Calculated properties

[DFT-r2SCAN] NaZn2ScS4 (Pmn21): magnetic moment = 0.00 μB/atom
[r²SCAN+rVV10] AlSbI6 (R-3): magnetic moment = 0.00 μB/atom
[DFT-r2SCAN] nantokite (cuprous chloride): calculated band gap = 0.97 eV [experiment: band gap 3.4 eV (direct)]
[DFT-HSE06] PbFCl-type barium hydride chloride: calculated band gap = 4.52 eV
[DFT-r2SCAN] SrLaBr5 (Cc): magnetic moment = 0.00 μB/atom
[HSE06+D3] mercury indium selenide (P21/m): magnetic moment = 0.00 μB/atom
[r²SCAN+rVV10] Hg2UO4 (P2/m): formation energy = -1.99 eV/atom
[DFT-r2SCAN] BaSmFe2O5 (P4/mmm): formation energy = -2.55 eV/atom